compound & case & method & remark & molecular adsorption energy (negative if bound) [eV] \\
\hline
amorphous SiO$_{2}$ film surface with an areal OH density of 4.1/nm² & tricarbonyl(2,3-dimethylbutadiene)ruthenium adsorbed on a full inhibitor layer of butylphosphonic acid (bound by BuPO3H2 + OH* → PC4H10O3* + H2O; 3.4 per nm²), less one molecule per cell,, surface cell area 1.45 nm² & optB88-vdW//r2SCAN+rVV10 & not checked against measurements; one patch of a glass that a learned potential made; the slab has a lower form & -1.16 \\
bare W(110) & tetrakis(dimethylamido)hafnium adsorbed on a full inhibitor layer of 3-hexyne (bound by hexyne → C6H9* + ½ H2; 3.4 per nm²), less one molecule per cell,, 1.48 nm² cell & optB88-vdW//r2SCAN+rVV10 & not checked against measurements & -1.06 \\
bare ruthenium(0001) & (2,4-dimethylpentadienyl)(ethylcyclopentadienyl)ruthenium adsorbed on a full inhibitor layer of trimethoxy(propyl)silane (bound by Si(nPr)(OMe)3 → SiC6H15O3* + ½ H2; 1.9 per nm²), surface cell area 1.57 nm² & optB88-vdW//r2SCAN+rVV10 & not checked against measurements & -0.92 \\